Calculated properties

We ran r²SCAN with HSE06 band edges on P_i in ordered Hf0.5Zr0.5O2 in No. 65 (optimal growth conditions for doping, P at 0 eV on a chemical-potential scale where the pure element is 0) (remark: a lower state may be missing; not checked against measurements) and found that its formation energy at the VBM for charge state +3 is -6.56 eV, its formation energy at the VBM for charge state +1 is 1.76 eV, its formation energy at the VBM for charge state 0 is 5.58 eV, its formation energy at the VBM for charge state -1 is 8.50 eV, its formation energy at the VBM for charge state -3 is 16.12 eV and its formation energy at the VBM for charge state -4 is 20.74 eV.
When an ordered monolayer of the phosphonic acid C2H7O3P (R-PO(OH)2 → RPO3H* + H*, R = ethyl, H* on a surface anion) on pristine m-HfO2(001) (surface density 2.53 molecules per nm², 2 in each cell) is calculated with rev-vdW-DF2 (remark: not checked against measurements; protons moved, so the layer isn't quite the equation's product; includes a rearrangement of the surface), the ΔE_rxn per molecule (vs uncoated surface + gas, negative if favourable) is -3.92 eV and the reaction energy per unit area relative to the uncoated surface and gas-phase molecules (negative = favorable) is -9.9 eV/nm².
When C2H4* → 2 CH2* on Cu(111) is calculated with harmonic transition-state theory on r²SCAN+rVV10//rev-vdW-DF2 (remark: the same calculation in rev-vdW-DF2 missed its lab check on barriers; the saddle has no imaginary mode on a rigid slab), the log10 of the forward rate constant in s⁻¹ at 200 °C is -3.6, the log10 of the forward rate constant in s⁻¹ at 300 °C is -0.7, the log10 of the forward rate constant in s⁻¹ at 400 °C is 1.2, the log10 of the reverse rate coefficient in s⁻¹ per surface site at 300 °C, for unit coverages of the reacting species is 10.7 and the log10 of the reaction probability per gas-surface collision at 300 °C is -10.9.
When Na_Ga in CuAu-ordered Ga0.5Al0.5As in No. 115 (chemically ordered alloy) is calculated with r²SCAN (remark: the spin is unsure), the unpaired-electron count n_unp at a net charge of -1 is 1, the unpaired-electron count n_unp at a net charge of -2 is 0.0 and the m_loc(Na), q = -1, PAW-sphere projection is 0.01 μB.
We ran HISS + one-dimensional multiphonon theory with HSE06 coupling on Bi_Si in β-trisilicon tetranitride (spin-polarized, total moment 1 μB at charge state -2 and 0 μB at charge state -3) (remark: it has rearranged away from the named sites; one vibration describes it poorly; the repulsion is overstated; depends on where the coupling is taken; such values missed their lab check badly, and real capture can be far faster) and found that its direct NMP electron capture cross section, 300 K, charge state -2 is 1.2e-19 cm².
We ran HSE06 on r²SCAN+rVV10 geometries on Sc-Ta co-doped m-Hf0.5Zr0.5O2 (P21/c), 6.25 cat% Sc and 6.25 cat% Ta (0 GPa, Hf14Zr14Sc2Ta2O64 quasirandom supercell, single configuration) (remark: not checked against measurements) and found that its highest occupied level relative to that of the polar Pca2_1 phase, aligned at the anions is 0.02 eV and its conduction band edge relative to that of the polar Pca21 phase, with levels aligned at the anions is -0.18 eV.
When the reaction Al(CH2CHCH2)(CH3)* → Al(CH2CHCH2)* + CH3* on Al/Co-terminated CoAl(110) is calculated with r²SCAN+rVV10//rev-vdW-DF2 (remark: this method puts whole depositions too far uphill; the slab's lower magnetic state isn't used), the reaction energy with each species adsorbed separately is -0.02 eV.
We ran r²SCAN on interstitial O in a stack of amorphous Al2O3 between Mo(110) electrodes (2.1 Å from the electrode's outer plane at interface 1, 8.9×10¹³ per cm²) (remark: one site in one model; only its sign was checked against measurements) and found that its electron injection barrier shift (positive = EWF increase) is -0.05 eV.
We ran ωB97M-V/SMD//B3LYP-D4 on the aqueous oxidation of the Si-H bond of Si(OSiH3)(SiH3)2-H (a cluster model of silicon's native oxide) by H2O2 (3 more waters included explicitly, 1 mol dm⁻³ etchant, oxidation proceeds stepwise) (remark: this method missed its lab check) and found that its Gibbs free energy of the reactant complex relative to the separated reactants at 25 °C is 31.0 kJ mol⁻¹, its Gibbs free energy of the intermediate (adduct) relative to the separated reactants at 25 °C is 78.2 kJ mol⁻¹, its relative Gibbs energy of TS2 at 25 °C (forming H-O, breaking Si-H and O-O, transferring H, separated reactants = 0) is 128.6 kJ mol⁻¹ and its ΔG of the product complex vs. separated reactants (25 °C) is -416.7 kJ mol⁻¹.
We ran PBE0-D3(BJ)//ωB97X-D3(BJ) on the gas-phase dissociative ionization e⁻ + Si(NMe2)4 → Si(NMe2)3⁺ + NMe2 + 2 e⁻ (remark: not checked against measurements) and found that its thermodynamic threshold energy at 0 K is 8.97 eV.
When the Si PKA in ordered Si0.5Ge0.5 in No. 216 (E_recoil = 22.6 eV, single run, T = 0 K, N = 144 atoms, CN = 4 (Ge), PKA direction [1 1 0.17], 28° off the PKA→Ge bond vector, impact parameter b = 0.5 Å to Si 3.9 Å ahead) is calculated with r²SCAN (remark: not checked against measurements), the stored energy E_stored of the displacement damage after structural relaxation is 2.96 eV.
When GeCl4 adsorbed on Ge(100)-(2×1), with one H on each dimer atom (1.28 nm² cell) is calculated with rev-vdW-DF2//r²SCAN+rVV10 (remark: not checked against measurements), the molecular adsorption energy (negative if bound) is -0.31 eV.
We ran optB88-vdW//rev-vdW-DF2 on CH2OH(a) → CHOH(a) + H(a) on the Co(0001) facet (remark: not checked against measurements) and found that its reaction energy with each species adsorbed separately is -0.16 eV.
When a free-standing (100) film of 8 cation layers cut from θ (C2/m) Al2O3 (indexed on a 11.8 × 2.9 × 5.6 Å cell, bare) is calculated with one-shot HSE06 on r²SCAN+rVV10 orbitals and geometries (remark: not checked against measurements; the k-mesh can miss a band edge), the mean ionization potential (IP) of the top and bottom surfaces is 7.92 eV, the mean electron affinity of the two faces is 1.78 eV and the calculated energy gap (counting any surface states) is 6.14 eV.
When aqueous [Ce(C2H5NO2)(OH)(H2O)5]³⁺ (distorted dodecahedral, singlet, ligand bound by 2 carboxyl O, protonated at amine N; ligand, in any protonation state: glycinate) is calculated with ωB97M-V/SMD//B3LYP-D4 with no outer waters, the Ce IAO atomic charge is 1.49 e, the intrinsic atomic orbital charge on the glycinate ligand is 0.53 e, the IAO group charge averaged over the water ligands is 0.22 e, the sum of IAO atomic charges over the OH ligand is -0.14 e and the max q_IAO(H) is 0.440 e.
When Na migration by the vacancy mechanism in TiAl3 in I4/mmm (on Al's site, paired with a vacancy of Al) is calculated with PBEsol on r²SCAN geometries (remark: the same calculation in r2SCAN missed its lab check; an upper bound), the diffusion activation energy at constant vacancy concentration is 0.89 eV.
When the oxidation of the Si–Ge bond in the SiGe cluster model Si(GeH3)(OH)2-GeH3 by Cl2 in aqueous solution (single-step oxidation in 1 M etchant, 3 extra water molecules treated explicitly) is calculated with r²SCAN-D4/SMD//B3LYP-D4 (remark: this method missed its lab check; the change with temperature is unreliable; ωB97M-V's barriers for Ge and SiGe are far above those from measured etch rates), the log10(k_Eyring/s⁻¹) per bond at 80 °C with 1 mol/L etchant is 5.1.
We ran r²SCAN + a wind-force scattering model on the migration of a substitutional Mn impurity atom into a neighboring V_Ag in metallic silver in No. 225 (2.9 Å hop along (0, 0.5, 0.5) in fractional coordinates) (remark: this method missed its lab check) and found that its wind effective valence times resistivity, K, with the current parallel to the atomic jump (negative sign for a wind force along the electron flow) is -74 uOhm cm.
When the gas-phase reaction Mo(CO)5 + Si(OH)(NH2)3 → MoH(OSi(NH2)3)(CO)5 (second reactant: a molecular model of a silanol on nitride; surface modeled: silicon nitride) is calculated with transition-state theory with Eckart tunneling on r²SCAN-D4//ωB97X-D3(BJ) (remark: not checked against measurements; the pair has a much lower bound form, so the molecule may stay on the site instead), the log10(k_∞/cm³ molecule⁻¹ s⁻¹) at 100 °C is -25.2, the log10(k_∞/cm³ molecule⁻¹ s⁻¹) at 200 °C is -23.2, the log10(k_∞/cm³ molecule⁻¹ s⁻¹) at 300 °C is -21.8 and the log10(k_∞/cm³ molecule⁻¹ s⁻¹) at 400 °C is -20.8.
We ran ωB97M-V/SMD//B3LYP-D4 with 12 explicit outer waters on aqueous [In(C2H3N3)(OH)(H2O)4]²⁺ (octahedral, singlet, ligand bound by 1 ring N, protonated at ring N; ligand, in any protonation state: 1,2,4-triazole) and found that its intrinsic atomic orbital charge summed over the explicit outer waters is 0.49 e.
When substitutional Cr on the Al sublattice at an anti-phase boundary on (111) in scandium trialuminide in No. 221 (R = 1/2[1-10]) is calculated with r²SCAN, the local magnetic moment on Cr in the site adjacent to the fault plane is 3.50 μB and the magnetic moment of the chromium atom at a site remote from the fault plane is 3.57 μB.
When the gas-phase dissociative ionization e⁻ + MoEtCl4 → MoCl4⁺ + C2H5 + 2 e⁻ is calculated with ωB97M-V//ωB97X-D3(BJ) (remark: not checked against measurements), the thermodynamic threshold energy at 0 K is 9.85 eV.
We ran r²SCAN on r²SCAN+rVV10 geometries on a Cl atom (in a molecule with no bond to the surface; bonded to 2 F) of intact adsorbed ClF3 on Ru(0001), with a quarter layer of O in hcp hollows (2×2) (coverage 0.99 per nm²) (remark: partly dissociated, with a bond stretched by over 18%; at best metastable, as a reacted form is lower; a charge-transfer final state, so the main line may lie higher) and found that its Bader charge of Cl with the core hole (hole charge included) is 0.87 e and its extra electrons in the adsorbate's Bader volumes with the core hole relative to the ground state (overestimate of charge transfer) is 1.16.
We ran vdW-DF2 on TiBr4/Rh(111), clean surface (not dissociated, surface concentration 1.01E14 cm-2) (remark: partly dissociated, with a bond stretched by over 18%) and found that its shortest interfacial Ti-Rh bond, adsorbate Ti to substrate Rh is 2.19 Å.
When peracetic acid oxidation of the Ge–Ge bond of the Ge model cluster Ge(GeH3)2F–GeH3 in water (single-step oxidation in 1 M etchant, 3 extra water molecules treated explicitly) is calculated with PBE0-D3(BJ)/SMD//B3LYP-D4 (remark: this method missed its lab check; the change with temperature is unreliable; ωB97M-V's barriers for Ge and SiGe are far above those from measured etch rates), the log10(k_Eyring/s⁻¹) per bond at 80 °C with 1 mol/L etchant is -5.6.
When the reaction Ta(N(CH3)2)* + H* → Ta* + HN(CH3)2* on Si-terminated TaSi2(10-12) is calculated with harmonic transition-state theory on rev-vdW-DF2 (remark: this method missed its lab check on barriers; the saddle is only one stage's, and another may be higher; DFT didn't follow the whole path), the log10 of the site-normalized forward rate constant in s⁻¹ at unit coverages, 200 °C is -8.3, the log10 of the site-normalized forward rate constant in s⁻¹ at unit coverages, 300 °C is -4.6, the log10 of the site-normalized forward rate constant in s⁻¹ at unit coverages, 400 °C is -1.9 and the log10 of the reverse rate coefficient in s⁻¹ per surface site at 300 °C, for unit coverages of the reacting species is 7.2.
When an O atom (bonded to 2 In, 1 Ga and 1 Zn; 3.47 Å from the defect) at an O vacancy (charge 0; the missing O was bonded to 2 In and 1 Zn; nearest metals Zn at 1.7 Å, In at 1.8 Å, In at 2.2 Å, Zn at 2.7 Å and Zn at 3.1 Å) in InGaZnO4 with an amorphous structure is calculated with r²SCAN (remark: not checked against measurements; a learned potential made the glass; with the core hole its sign may differ), the O 1s binding energy shift in the initial-state approximation, relative to the O mean in the pristine film is 0.43 eV and the change in the atom's initial-state O 1s binding energy on introducing the defect is 0.06 eV.
We ran PBE0-D3(BJ)//ωB97X-D3(BJ) on the gas-phase ion-pair formation e⁻ + ZnMe(nBu) → Zn(nBu)⁺ + CH3⁻ + e⁻ (remark: not checked against measurements) and found that its thermodynamic threshold energy at 0 K is 9.82 eV.
We ran optB88-vdW//rev-vdW-DF2 on the reaction CH3NH2* → CH3NH* + H* on Si-terminated NbSi2(10-12) (remark: not checked against measurements; the surface itself rearranges) and found that its reaction energy with each species adsorbed separately is -0.84 eV.
We ran CCSD(T)//ωB97X-D3(BJ) on the gas-phase dissociative electron attachment e⁻ + BMe(NH3) → B(NH3)⁻ (as loosely held pieces) + CH3 (remark: not checked against measurements) and found that its thermodynamic threshold energy at 0 K is 0.02 eV.
When N on C's site next to interstitial C in C in Fd-3m (in its lowest form at each charge) is calculated with DD-r²SCAN, the lowest diagonal component of the elastic dipole tensor in its principal axes, for charge state -1 and a Fermi level at the valence band edge (positive if it swells the crystal) is 8.7 eV, the intermediate principal value of the elastic dipole tensor (positive = expansive) for charge state -1, Fermi level at the VBM is 13.3 eV and the largest eigenvalue of the defect force-dipole tensor at charge -1, with the Fermi level at the valence band edge (positive when the defect expands the lattice) is 66.4 eV.
We ran r²SCAN on a Ga atom (bonded to 4 O; 3.93 Å from the defect) at an O vacancy (charge 0; the missing O was bonded to 1 In, 1 Ga and 1 Zn; nearest metals In at 1.1 Å, Zn at 1.8 Å, Ga at 2.9 Å, Zn at 3.1 Å and Zn at 3.3 Å) in amorphous In-Ga-Zn oxide (In:Ga:Zn = 1:1:4) (remark: not checked against measurements; a learned potential made the glass; with the core hole its sign may differ) and found that its Ga 1s binding energy shift in the initial-state approximation, relative to the Ga mean in the pristine film is 0.17 eV and its change in the atom's initial-state Ga 1s binding energy on introducing the defect is 0.10 eV.